Simulation summary

crystal	space group	method	linear absorption coefficient (direct transitions, 589 nm) [per μm]	photovoltaic efficiency limit of a 0.5 μm film from direct optical transitions [%]
half-Heusler ScNiSb	-	r2SCAN shifted to the HSE06 gap	33	3.2
Fr₂NaRuF₆	Fm-3m, #225	r2SCAN shifted to the HSE06 gap	0.00	0.1
LiZrRhGe	F-43m, #216	r2SCAN shifted to the HSE06 gap	0.00	8.5
antiperovskite Ca₃BiN	-	r2SCAN shifted to the HSE06 gap	8.7	30.9
TiV₂O₄	Fd-3m, #227	r2SCAN+U shifted to the HSE06 gap	0.00	17.8
cesium tin(IV) iodide (Cs₂SnI₆)	Fm-3m, #225	r2SCAN+rVV10 shifted to the HSE06 gap	7.4	16.5
ThCoSb	F-43m	r2SCAN shifted to the HSE06 gap + SOC	55	17.8
zinc-blende cadmium selenide	F-43m, #216	r2SCAN+rVV10 shifted to the HSE06 gap	5.6	30.4
MgIn2S4	Fd-3m	r2SCAN shifted to the HSE06 gap	0.00	2.0
Tl₂TiBr₆	Fm-3m, #225	r2SCAN+rVV10 shifted to the HSE06 gap	0.00	10.1
Cs2NaYbBr6	Fm-3m	r2SCAN+rVV10 shifted to the HSE06 gap	0.00	9.6
Co₅MnSe₈	F-43m, #216	r2SCAN shifted to the HSE06 gap	44	15.1
Ba₂MnIrO₆	Fm-3m, #225	r2SCAN+U shifted to the HSE06 gap	2.1	24.8
Ca8PtN4	F-43m	r2SCAN shifted to the HSE06 gap	2.5	23.1
ordered ZnSe₀.₇₅S₀.₂₅	P-43m, #215	r2SCAN shifted to the HSE06 gap	0.00	10.1
Cs₂KRuCl₆	Fm-3m, #225	r2SCAN+rVV10 shifted to the HSE06 gap	0.00	5.7
Rb₂NiMnBr₆	Fm-3m, #225	r2SCAN+U+rVV10 shifted to the HSE06 gap	0.00	3.3
Ra₂GdOsO₆	Fm-3m, #225	r2SCAN shifted to the HSE06 gap	0.16	7.5
Mg₆MnSe₈	Fm-3m, #225	r2SCAN shifted to the HSE06 gap	9.4	15.2
pyrochlore Er₂V₂O₇	-	r2SCAN+U shifted to the HSE06 gap	0.00	6.6
Tl₂PdCl₆	Fm-3m, #225	r2SCAN+rVV10 shifted to the HSE06 gap	0.54	14.9
ZrRhAs	F-43m, #216	r2SCAN shifted to the HSE06 gap	6.2	19.4
LiInRh₄O₈	F-43m, #216	r2SCAN shifted to the HSE06 gap	0.00	13.8
LiTiIrSi	F-43m, #216	r2SCAN shifted to the HSE06 gap	0.00	10.0